Simulation summary

At the rev-vdW-DF2 level, CH3CH2OH* → CH3CHOH* + H* on Ir(111) precovered with 2.9 PF3/nm² (1.03 nm² surface supercell) shows a C-H bond length in the transition state (breaking bond) of 1.63 Å, a transition-state imaginary-mode wavenumber with immobile slab atoms, sign dropped of 722 cm⁻¹, a net charge on the adsorbate at the saddle point (Bader partitioning) of 0.21 e and a zero-point energy correction to the forward activation energy of -0.18 eV.